Calculated properties

With HSE06, we obtain for the Ge_C–O_C complex in cubic C in Fd-3m (charge +1, spin 1/2, about Cs symmetry, nucleus: Ge with 1 O at 1.77 Å and 3 C at 1.77 to 1.78 Å, part of the defect, 2.73 Å from the atom with the most spin) (remark: the isotropic part lacks core polarization) a principal HFCC A(⁷³Ge), smallest in magnitude of 0.58 MHz, an intermediate-magnitude principal value of the ⁷³Ge hyperfine tensor of 1.25 MHz and a principal ⁷³Ge HFCC of greatest magnitude of 1.66 MHz. With HSE06, we obtain for interstitial Mn in zinc-blende SiGe in F-43m (an ordered alloy, charge 0, spin 3/2, about C3v symmetry, nucleus: Ge with 4 Si at 2.40 to 2.48 Å and 1 Mn at 2.77 Å, 2.77 Å from the atom with the most spin, mean of 3 alike) (remark: the ground state is unsure; the isotropic part lacks core polarization) a principal HFCC A(⁷³Ge), smallest in magnitude of -2.17 MHz, an intermediate-magnitude principal value of the ⁷³Ge hyperfine tensor of -2.73 MHz and a principal ⁷³Ge HFCC of greatest magnitude of -4.35 MHz. With HSE06, we obtain for the Sb_Ge–V_Ge complex in diamond-cubic Ge (at the measured lattice, charge -2, spin 1/2, about Cs symmetry, nucleus: Ge with 4 Ge at 2.45 to 2.49 Å, 4.3 Å from the atom with the most spin, mean of 2 alike) (remark: probably depends on the cell's size; the isotropic part lacks core polarization) a principal HFCC A(⁷³Ge), smallest in magnitude of -5.66 MHz, an intermediate-magnitude principal value of the ⁷³Ge hyperfine tensor of -5.92 MHz and a principal ⁷³Ge HFCC of greatest magnitude of -12.2 MHz.